Calculated properties

LAK on r2SCAN geometries run on 3C-SiC crystal (F-43m) with 1.5×10²¹ oxygen atoms per cubic centimeter incorporated on 3.12% of its silicon sites, periodic array of neutral dopants, at the undoped r2SCAN lattice, site symmetry mm2, no spin-orbit coupling (remark: not checked against measurements) finished: magnetic moment per dopant = 2 μB, magnetic moment on O = 0.13 μB, magnetic moment on O's neighbors = 0.81 μB
r2SCAN on r2SCAN+rVV10 geometries run on 2H-MoTe₂:V (P63/mmc, 12.5% Mo-site substitution, [V] = 1.6×10²¹ cm⁻³), bulk layered crystal, periodic array of neutral dopants, at the undoped r2SCAN+rVV10 lattice, no spin-orbit coupling (remark: not checked against measurements) finished: magnetic moment per dopant = 0.91 μB, magnetic moment on V = 0.85 μB, magnetic moment on V's neighbors = -0.23 μB
DFT-r2SCAN run on Se-doped InGaZnO₄ (R3m, 11.1% of Ga sites substituted, 1.4×10²¹ cm⁻³), crystal with Ga and Zn in separate layers, periodic array of neutral dopants, at the undoped r2SCAN lattice, site symmetry m (remark: not checked against measurements; another form is close in energy, and other methods may prefer it) finished: magnetic moment per dopant = 1 μB, mean linear lattice strain if the cell were freed = 0.388 %, lattice strain along c if the cell were freed = -0.178 %, lattice strain perpendicular to c if the cell were freed = 0.671 %, linear lattice strain per dopant density = 2.85 Å³, computed change in the band gap from the dopants' lattice strain alone = -0.031 eV
HSE06 on r2SCAN geometries run on rutile GeO₂ (P42/mnm) with Nb/(Nb+Ge) = 4.17% (1.5×10²¹ cm⁻³), periodic array of neutral dopants, at the undoped r2SCAN lattice, no spin-orbit coupling (remark: not checked against measurements) finished: magnetic moment per dopant = 1 μB, magnetic moment on Nb = 0.78 μB, magnetic moment on Nb's neighbors = -0.06 μB